{"formula": "Ba2RhVO6", "sg": "Fm-3m, No. 225", "xc": "DFT (r2SCAN)", "remark": "without LO-TO splitting", "top optical phonon [cm⁻¹]": 708}
{"formula": "Pb4CdSnTe6", "sg": "P-3m1, No. 164", "xc": "PET-MAD-S 1.6 (machine-learned potential)", "bulk modulus [GPa]": 40}
{"formula": "Mg2Hg2SSeTe2", "sg": "Cmm2", "xc": "TASK", "mean electron mass [electron masses]": 0.17}
{"formula": "MoS2", "sg": "R3m, No. 160", "case": "lattice fixed to that of MoSe2", "xc": "MN15-L", "theoretical band gap [eV]": 0.43}
{"formula": "BaIr2Cu", "sg": "R3m", "xc": "PET-OMat-S (machine-learned potential)", "lowest optical phonon at the zone centre (negative if imaginary) [cm⁻¹]": 49.44}
{"formula": "HfRuI2Br4", "sg": "C2/m, No. 12", "xc": "DFT-LDA", "mean electron mass [electron masses]": 0.56}
{"formula": "BaSr2Cu", "sg": "P4mm, No. 99", "xc": "DFT (PBEsol)", "theoretical band gap [eV]": 0.00}
{"formula": "Mn4BC", "sg": "I422, No. 97", "xc": "DFT (PBEsol)", "bulk modulus [GPa]": 351}
{"formula": "MnPd5", "sg": "Cmmm, No. 65", "xc": "DFT-LDA", "density of states within about 0.2 eV of the Fermi level [states/eV per atom]": 1.244, "spin polarisation near the Fermi level [%]": 23.72, "largest spin moment on one atom [μB]": 3.598}
{"formula": "RbFeO6Cl", "sg": "P312", "xc": "DFT (r2SCAN)", "remark": "doubtful", "mean electron mass [electron masses]": 5.05}
{"formula": "BeCdZn2Se4", "sg": "R3m, No. 160", "xc": "SevenNet-0 (machine-learned potential)", "bulk modulus [GPa]": 58}
{"formula": "CuYSn", "sg": "P63mc, No. 186", "xc": "DFT (r2SCAN)", "volume [Å³ per atom]": 21.5}
{"formula": "RhAg2Zn4", "sg": "I4/mmm, No. 139", "xc": "DFT (r2SCAN)", "resistivity from phonons at 300 K (in the basal plane) [μΩ cm]": 32.47, "resistivity from phonons at 300 K (along c) [μΩ cm]": 12.36, "electron-phonon coupling constant λ": 0.367, "electrons' mean free path at 300 K [nm]": 9.834}
{"formula": "AlVW", "sg": "P3m1, No. 156", "xc": "MACE-MPA-0 (machine-learned potential)", "remark": "without LO-TO splitting", "top optical phonon [cm⁻¹]": 320}
{"formula": "rutile SnO2", "sg": "P42/mnm, No. 136", "xc": "MS-B86bl", "theoretical band gap [eV]": 1.15, "measured": "band gap = 3.54 eV (tetragonal, 300 K)"}
{"formula": "CaCoPtO6", "sg": "P312, No. 149", "case": "lattice fixed to that of CaIrPtO6", "xc": "DFT (r2SCAN)", "remark": "doubtful: two programs disagree under PBEsol", "largest spin moment on one atom [μB]": 0.978}
{"formula": "Rh2Zr3Cd", "sg": "Fmmm, No. 69", "xc": "hybrid DFT (HSE06)", "energy of formation [eV per atom]": -0.31}
{"formula": "kesterite Cu2ZnSnSe4", "sg": "I-4, No. 82", "case": "external pressure of 4.5 GPa", "xc": "DFT (r2SCAN)", "change in volume [%]": -5.864}
{"formula": "CaSnO3", "sg": "Cmcm", "case": "+2% uniaxial strain along [100]", "xc": "r²SCAN0", "theoretical smallest direct gap [eV]": 5.267}
{"formula": "ZrRhPdAu", "sg": "Pmmm, No. 47", "case": "under uniaxial strain of -0.8% in the [010] direction", "xc": "PET-MAD-S 1.6 (machine-learned potential)", "volume [Å³ per atom]": 16.3}
{"formula": "InGaAlN3", "sg": "P3m1, No. 156", "xc": "r²SCANh", "theoretical band gap [eV]": 1.86}
{"formula": "Pt8NiPd", "sg": "P4/m, No. 83", "case": "+1.6% (001) biaxial strain, out-of-plane dimension fixed", "xc": "HSEsol", "net moment [μB per atom]": 0.55}
{"formula": "PrMn2SiGe", "sg": "Cmcm, No. 63", "xc": "PBEsol+SOC", "density of states within about 0.2 eV of the Fermi level [states/eV per atom]": 1.482, "largest spin moment on one atom [μB]": 1.715, "largest orbital moment on one atom, in size [μB]": 1.498}
{"formula": "SrPtZn", "sg": "P63/mmc, No. 194", "case": "lattice fixed to that of BaPtZn", "xc": "HSE12", "remark": "doubtful", "density of states within about 0.2 eV of the Fermi level [states/eV per atom]": 0.333}